| formula | space group | system | functional | remark | result |
|---|---|---|---|---|---|
| HfZrO4 | Pc | C on O's site next to Ti on Hf's site, polar orthorhombic phase, Hf and Zr in alternate (001) planes, charge -1, spin 1/2, on the O site with 2 Hf and 1 Zr at a mean 2.11 Å, about C1 symmetry, nucleus: O with 2 Hf at 2.04 to 2.15 Å and 1 Zr at 2.15 Å, 2.72 Å from the atom with the most spin | HSE06 | this charge is never the stable one | ¹⁷O isotropic hyperfine coupling constant -17.9 MHz; electron–nuclear dipolar coupling constant T for ¹⁷O (A∥ = A_iso + 2T) -6.34 MHz; nuclear quadrupole coupling constant of ¹⁷O 1.65 MHz; η_Q 0.46; N↑ − N↓ in the atom's Voronoi cell 0.041 electrons; atomic s spin population ρ_s (PAW sphere) 0.002 electrons |
| amorphous Si2N2O with NH2, OH and NH surface densities of 1.7, 3.4 and 3.4 nm⁻², respectively | - | etch step (*N)(*O)2SiF + HF(g) + H2O(g) → (*N)(*O)SiF2 + *OH + H2O(g) (HF breaking the Si-O back bond, with H2O as the proton's relay), at the Si that starts bonded to F at 1.59, O at 1.62, O at 1.62 and N at 1.70 Å, whose 1.62 Å bond breaks, 1.18 nm² cell | HSE06-D3(BJ)//r2SCAN+rVV10 | not checked against measurements; a better way to the gas may need less; its edge-sharing tetrahedra may be unusually reactive; one patch of a glass that a learned potential made; one site of one small amorphous model; the surface is metastable, as it has a lower form | desorption energy of the gas-phase product 0.60 eV |
| near-surface diffusion of atomic F into the Cu(100) slab | - | 1.7 F atoms/nm², from its most stable site on the surface to that 2.15 to 4.3 Å deep | r2SCAN+rVV10 on rescaled rev-vdW-DF2 geometries | not checked against measurements; has an imaginary mode, so a lower structure may lie near; a lower route may have been missed; the saddle leads to a state with a displaced host atom | overall activation energy (no ZPE) 3.36 eV |
| a-In–Ga–Zn–O with cation ratio In:Ga:Zn = 2:1:3 | - | O atom (bonded to 1 In, 1 Ga and 2 Zn; 2.73 Å from the defect) at an O vacancy (charge 0; the missing O was bonded to 2 In and 1 Zn; nearest metals In at 2.0 Å, Zn at 2.3 Å, In at 2.6 Å, Zn at 2.6 Å and In at 3.0 Å) | r2SCAN | such values missed their lab check; a learned potential made the glass; it may ionize in a larger cell | C_Q (e²qQ/h) of ¹⁷O -2.20 MHz; asymmetry parameter η of the electric field gradient tensor 0.40 |